DFT results

At the DFT-HSE06 level, the (001) Ni4Rh5 surface (I4/mmm) (7.3 Å film) (remark: doubtful) shows a magnetic moment of 1.1 μ_B/atom.